Simulation summary

formula	symmetry	case	functional	remark	energy of substitution [eV]
Sc8C5	C2/m	Zr substituting for Sc (site 2 of 3), 1 in 16	DFT-PBEsol	-	-0.3
zirconium monosulfide	P4/nmm	Fe substituting for Zr, on 1 of 16 sublattice sites	DFT-r2SCAN	doubtful: the cells may differ in a second way, such as a distortion that only some of them made, so their differences needn't come from the stated change	2.0
Ga$_4$Al$_3$As$_7$	Imm2	P substituting for As (site 4 of 7), on 1 of 14 sublattice sites	MACE-MPA-0 (machine-learned potential)	-	-0.2
D019 Ti$_3$Sn	P6$_3$/mmc	Ga substituting for Sn, on 1 of 6 sublattice sites	r²SCAN+D3(BJ)-ATM	-	0.0
MnFeSi$_2$	Fm-3m	Ni substituting for Mn, on 1 of 8 sublattice sites	DFT-r2SCAN	-	-0.9
In$_2$NP	P3m1	S substituting for P (site 1 of 2), on 1 of 8 sublattice sites	DFT (LDA)	doubtful: it includes the strain energy of another functional's geometry	-1.2
Sn$_3$Ge$_2$Si$_2$	P1	As substituting for Si (next to 3 Ge and 1 Si), on 1 of 8 sublattice sites	PET-OMAD-S (machine-learned potential)	-	0.2
Rh2O3(II)-type alumina	-	Te substituting for Al, on 1 of 16 sublattice sites	DFT-r2SCAN	-	10.8
rock-salt hafnium carbide	-	Ru substituting for Hf, on 1 of 16 sublattice sites	DFT-HSE06	-	4.6
Ni$_6$Cu$_4$Sn$_3$Bi	Cm	Ga substituting for Sn (8-fold site), on 1 of 9 sublattice sites	r²SCAN+SOC	doubtful: it includes the strain energy of another functional's geometry	-0.6
RbCl	R3m	Sr substituting for Rb (site 1 of 2), 1 in 14	BEEF-vdW	doubtful: it includes the strain energy of another functional's geometry	0.8
niobium monoxide	Pm-3m	Rh substituting for Nb, on 1 of 12 sublattice sites	PET-OMat-S (machine-learned potential)	-	2.4
ScGeSb3Te7	P3m1	Br substituting for Te (site 6 of 7), 1 in 28	DFT-r2SCAN	doubtful: it includes the strain energy of another functional's geometry	-0.1
4H-SnS2	P63mc	Bi substituting for S (site 2 of 2), 1 in 16	rVV10	-	1.8
FeZn$_6$	Fm-3m	Ni substituting for Fe, on 1 of 4 sublattice sites	PET-OMat-S (machine-learned potential)	-	-0.1
NaMo$_6$Se$_8$	R-3	P substituting for Se (next to 4 Mo), on 1 of 16 sublattice sites	DFT-PBEsol	-	0.6